With HSE06 hybrid DFT, we obtain for an extra H atom at the dangling bond of a C atom bound to three Si atoms near the interface in model 2 of SiO$_2$ on the (0001) and (000-1) faces of 4H-SiC (1.0 Å into the 4H-SiC from its (000$\bar{1}$) carbon-face interface with SiO$_2$ (interface 2)) (remark: one site in one model; a lower structure may be missing; this method missed its lab check) a binding energy (positive if bound) relative to interstitial H 7.2 Å into the 4H-SiC (Fermi level at the VBM of 4H-SiC) of 2.64 eV, a binding energy (positive if bound) relative to interstitial H 7.2 Å into the 4H-SiC (Fermi level at mid-gap of 4H-SiC) of 4.21 eV and a binding energy (positive if bound) relative to interstitial H 7.2 Å into the 4H-SiC (Fermi level at the CBM of 4H-SiC) of 1.71 eV.